First-principles data

When a neutral Pt vacancy (next to 8 Pt and 4 W) in WPt6Ag [P4/mmm] (32-atom cell, from the pure elements) is calculated with optB88-vdW (remark: doubtful: it includes the strain energy of another functional's geometry), the defect formation energy is 0.95 eV.
We ran DFT (PBEsol) on the Vac(Ag)⁰ defect (site 1 of 4) in Ag9 Al2 Sn1 [No. 123] (24-atom supercell, referenced to the pure elements) and found that its defect formation energy is 0.68 eV.
We ran DFT (PBEsol) on a neutral Ba-on-Zr antisite (site 2 of 3) in Ba2Zr6O13 [C2/m] (42-atom cell, from the pure elements) and found that its defect formation energy is -0.19 eV.
We ran MACE-MPA-0 (machine-learned potential) on the Ru(Al)⁰ defect (10-fold site) in Al4 Pt1 Ru1 [No. 166] (24-atom supercell, referenced to the pure elements) and found that its defect formation energy is 1.73 eV.